With ωB97M-V//ωB97X-D3(BJ), we obtain for gaseous CuBr2 (name: copper dibromide) (remark: the double hybrid and the other functionals disagree) an adiabatic electron affinity (EA_a) of 4.20 eV.

With transition-state theory on rev-vdW-DF2//r2SCAN+rVV10, we obtain for the etch step (*Ge)GeH2(OH) + HF(g) → *GeH + GeH2F(OH)(g) (HF breaking the last Ge-Ge back bond) on Ge(111) surface with each topmost Ge atom bonded to one H atom (1.25 nm² cell) (remark: r2SCAN+rVV10 missed its lab check on barriers) a log10 of the rate of passage through the TS in s⁻¹ per free site from the gas-phase reactant at 1 Torr and 25 °C of -18.5, a log10 of the rate of passage through the TS in s⁻¹ per free site from the gas-phase reactant at 1 Torr and 250 °C of -9.3, a log10 of the rate of passage through the TS in s⁻¹ per free site from the gas-phase reactant at 1 Torr and 600 °C of -4.3, a log10 of the rate constant in s⁻¹ for reaction from the adsorbed state at 25 °C of -16.9, a log10 of the rate constant in s⁻¹ for reaction from the adsorbed state at 250 °C of -4.4 and a log10 of the rate constant in s⁻¹ for reaction from the adsorbed state at 600 °C of 2.3.

With r²SCAN, we obtain for interstitial C at the coincidence interface of tetragonal MoSi2(110) with O-terminated α-quartz SiO2(0001) (most stable site, one solute atom per 1.59 nm², matched at 9:7 surface cells, rotated by 19°, SiO2 strained by 4.4% and 4%) (remark: an idealized interface, with no sites tried inside the SiO2; the partner has distorted) a solute-to-nearest-Si distance for the C solute of 1.80 Å, a solute-to-nearest-Mo distance for the C solute of 1.96 Å, a q_Bader of the C solute of -1.88 e and a Voronoi volume V_V of solute C of 11.9 Å³.

With r2SCAN+rVV10 on rescaled rev-vdW-DF2 geometries, we obtain for Sc in place of one Rh atom 2.2 Å below the Rh(111) surface (remark: the same calculation in rev-vdW-DF2 missed its lab check on pure metals; the slab may have a lower magnetic state) a Sc_Rh defect formation energy with chemical potentials from solid Sc and solid Rh of -2.65 eV and a ΔE_seg (this site minus the equivalent site at 4.3 Å depth) of -0.59 eV.